DFT results

ωB97X-D3(BJ) run on gaseous SeF, name: selenium monofluoride finished: charge on the Se atom from Hirshfeld population analysis (HPA) = 0.15 e, charge on the F atom from Hirshfeld population analysis (HPA) = -0.15 e, Hirshfeld spin on Se = 0.91, Hirshfeld spin on F = 0.09
r²SCAN+rVV10//rev-vdW-DF2 run on scission of surface-bound CCN into surface-bound CN and a carbon adatom on Ru(0001) (remark: the same calculation in rev-vdW-DF2 missed its lab check) finished: activation energy from the adsorbed reactant = 0.72 eV
RPBE//rev-vdW-DF2 run on CN on Si-terminated t-WSi2(112), 1.24 nm² cell (remark: not checked against measurements; the surface itself rearranges; may be far too high, as forms that rebuild the surface were set aside) finished: mean formation energy per adsorbate at 11.3 per nm², referenced to CH4(g), NH3(g) and H2(g) = 3.30 eV, mean formation energy per adsorbate at 12.9 per nm², referenced to CH4(g), NH3(g) and H2(g) = 3.32 eV
r²SCAN on r²SCAN+rVV10 geometries run on isolated slab with 6 metal-atom layers built from bulk non-polar Pbcn Hf0.5Zr0.5O2 in the (100) orientation, indexed on a 4.9 × 5.7 × 5.2 Å cell, Hf and Zr in alternate planes, at -3% biaxial strain, bare (remark: not checked against measurements) finished: energy of the corresponding bulk at the same strain with respect to unstrained monoclinic (P21/c) bulk = 146.4 meV per cation
HISS run on monoclinic ZrO2, calcium replacing zirconium, net spin 1 μB at charge -1 and 0 μB at charge -2 (remark: one charge is never the lowest (negative U); this method missed its lab check) finished: trap level Et − Ev (-1/-2) = 1.45 eV, trap depth Ec − Et (-1/-2) = 4.69 eV
DFT (PBEsol) run on a single Ru adatom on Cu(111) with Ge in a quarter of its top layer (remark: not checked against measurements; functionals disagree on its spin; the added element's arrangement is assumed) finished: ΔE_hop, easy direction = 0.366 eV, activation energy for adatom exchange with a surface atom = 0.344 eV
r2SCAN meta-GGA run on amorphous In-Ga mixed oxide with a molar In-to-Ga ratio of 3:1, O atom (bonded to 4 In; 3.24 Å from the defect) at an O vacancy (charge +2; the missing O was bonded to 3 In and 1 Ga; nearest metals In at 2.4 Å, In at 2.4 Å, In at 2.7 Å, Ga at 3.0 Å and Ga at 3.5 Å) (remark: not checked against measurements; a learned potential made the glass; includes a lasting rearrangement of the glass; without the cell's charged background, about 0.2 eV higher per unit of positive charge; with the core hole its sign may differ) finished: initial-state oxygen 1s core-electron binding energy minus its mean value in the film without defects = -0.05 eV, O 1s binding energy shift in the initial-state approximation, relative to the same atom without the defect = -0.24 eV
r²SCAN+rVV10 run on isolated Cu adatom on the bare TiC(100) surface, unreacted with the surface (remark: this method missed its lab check) finished: energy gain on adsorption of an isolated atom, E(slab) + E(free atom) − E(adatom/slab) = 2.62 eV
DFT (PBEsol) run on wurtzite Al0.67Sc0.33N alloyed with La at 8.33% of the cation sites, (0001) film at -1% biaxial strain, one quasi-random Al28Sc16La4N48 cell (remark: the same calculation in r2SCAN+rVV10 missed its lab check) finished: ε∞,⊥ = 5.98, extraordinary component of the high-frequency dielectric tensor, E ∥ c = 6.13
transition-state theory on r²SCAN+rVV10 run on amorphous SiC:H dielectric whose H atomic fraction is 42% (represented by Si40C44H60), reaction Si-H + H2O → Si-OH + H2 of one molecule with one Si-H bond, at one 1.48 Å bond picked as typical, with the attacked Si bonded to H at 1.48, C at 1.87, C at 1.89 and C at 1.90 Å, and the leaving H to 1 Si (remark: not checked against measurements; the glass is a bond-switching model; other bonds change too; no tunnelling or back reaction) finished: decadic logarithm of the kinetic prefactor in s⁻¹ with the zero-point vibrational term at 900 °C = 11.5
RPBE//r²SCAN+rVV10 run on hydroxylated α-cristobalite SiO2(101) with 4.9 single silanols per nm², reaction O-AlMe(OiPr)* → O-AlMe(OH)* + MeCH=CH2 (alkene elimination; following O-H* + AlMe2(OiPr) → O-AlMe(OiPr)* + CH4; the grafted Al is bonded to one O and one OH of the surface), 1.63 nm² cell (remark: not checked against measurements) finished: net reaction energy to the desorbed, separated products = 0.76 eV, reaction energy to the separated products at the best site found = 0.25 eV, ΔEr to the adsorbed product state, prior to desorption = 0.71 eV, energy needed to release the adsorbed product into the gas phase = 0.05 eV
r²SCAN+rVV10 run on Pca2₁ Hf0.5Zr0.5O2, (001) film at +3% biaxial strain, one quasi-random Hf16Zr16O64 cell, lowest unconstrained path found for polarization reversal in 32 formula units finished: VTS per cation = 35.14 Å^3, theoretical E_gap (at the transition state) = 4.63 eV
HSE06 hybrid DFT run on H substituting for O in a Ti3AlC(001)/monoclinic HfO2(001)/Ti3AlC(001) stack, 8.7 Å from the electrode's outer plane at interface 1, in the monoclinic HfO2, at a site bonded to 3 Hf, 7.5×10¹³ per cm² (remark: one site in one model; run without spin; not checked against measurements) finished: formation energy with the electron reservoir at the electrode Fermi level and H2 and O2 molecules as the atomic reservoirs = 5.83 eV
r²SCAN+rVV10 run on a free-standing (10-10) film of 6 cation layers cut from wurtzite (P63mc) GaN, at +2% biaxial strain, bare (remark: not checked against measurements; the k-mesh can miss a band edge) finished: bulk-referenced electron affinity (average of the two surfaces) = 4.00 eV
RPBE-D3//r²SCAN+rVV10 run on AlMe2Cl adsorbed on a free sheet of graphene, coverage 0.77 per nm², intact (remark: not checked against measurements) finished: binding energy relative to ½ (Me2AlCl)2 in the gas phase (negative = more stable than the free molecule) = 0.10 eV
HSE06 hybrid DFT run on H at an interstitial site in amorphous Ga-Zn oxide (Ga:Zn = 5:1 at. ratio), Fermi level at the conduction band minimum, against ½H2 (remark: a learned potential made the glass; not checked against measurements) finished: root-mean-square deviation of the formation energy from its site average, charge +1 = 0.21 eV, standard deviation σ of the site-resolved formation energies at charge -1 (hydridic H only at charge -1) = 0.31 eV
CCSD(T)//ωB97X-D3(BJ) run on gas-phase dissociative ionization e⁻ + AlCl2(OiPr) → AlCl2⁺ + OiPr + 2 e⁻ (remark: not checked against measurements) finished: thermochemical onset at 0 K = 12.84 eV
r²SCAN+rVV10//rev-vdW-DF2 run on AlCpCl2 adsorbed on Al-terminated Al3Ti(110) (remark: the same calculation in rev-vdW-DF2 missed its lab check) finished: adsorption energy ΔE_ads (exothermic negative) = -2.14 eV, formation energy ΔEf with respect to solid aluminum and gaseous CH4, HCl and H2 = 2.08 eV
HSE06-D3(BJ)//r²SCAN+rVV10 with a ωB97M-V cluster correction run on H-terminated Si(110) (one H per surface Si atom), etch step (*Si)(*SiH)2Si(OH) + H2O(g) → (*SiH)2Si(OH)2 + *SiH (H2O breaking the Si-Si back bond), 1.25 nm² cell (remark: not checked against measurements) finished: pre-reaction adsorption energy (negative = favorable) = -0.34 eV, product energy relative to the separated reactants = -0.54 eV
ωB97M-V/SMD//B3LYP-D4 with no outer waters run on [Cu(H2NSO3)(H2O)3] (solvent: water), roughly tetrahedral, singlet, ligand bound by 1 amide N; ligand, in any protonation state: sulfamate finished: Wiberg bond order from Cu to the ligand's amide N = 0.19, lowest Cu–OH2 Wiberg bond index = 0.07, max. WBI(Cu–OH2) = 0.15
harmonic transition-state theory on rev-vdW-DF2 run on reaction Ti(N(CH3)2)4* → Ti(N(CH3)2)3* + N(CH3)2* on Si-terminated TiSi(210) (axes b < c < a) (remark: this method missed its lab check on barriers; the barrier may be too low, as DFT didn't follow the whole path) finished: log10 of the forward rate constant in s⁻¹ at 200 °C = 11.8, log10 of the forward rate constant in s⁻¹ at 300 °C = 11.8, log10 of the forward rate constant in s⁻¹ at 400 °C = 11.8, log10 of the site-normalized backward rate constant in s⁻¹ at unit coverages, 300 °C = 4.1, log10 of the probability of reaction per surface impingement from the gas at 300 °C = 0.0
r²SCAN+rVV10//rev-vdW-DF2 run on the reaction Al(N(CH3)2)3* + IrCl(CO)3* → Al(N(CH3)2)3Cl* + Ir(CO)3* on Al/Ir-terminated IrAl(110) (remark: this method puts whole depositions too far uphill) finished: reaction energy with each species adsorbed separately = -0.54 eV
ωB97X-D3(BJ) run on gas-phase AlCl3···SiH2I2 adduct formed prior to ligand exchange to AlCl2I and SiH2ClI, singlet finished: distance between the Al and Cl atoms whose bond is broken in the reaction = 2.11 Å, aluminum-chlorine bond order from Mayer analysis for the bond that the reaction breaks = 1.12, distance between the Si and I atoms whose bond is broken in the reaction = 2.47 Å, silicon-iodine bond order from Mayer analysis for the bond that the reaction breaks = 0.99, separation of the aluminum and iodine atoms between which the reaction forms a bond = 2.72 Å, Mayer bond order of the new Al–I bond made by the reaction = 0.50
r2SCAN meta-GGA run on an interstitial O2 molecule in amorphous InGaZnO4 (cooled at 270 K/ps), at a site beside a void where it rests at charge 0 as a triplet O2 molecule, with O bonded to no metal, and O bonded to In at 2.59 Å (remark: a learned potential made the glass; not checked against measurements, and a related check on crystals missed; one site in one model; in a larger cell the conduction band may take its electrons) finished: effective correlation energy U = 0.91 eV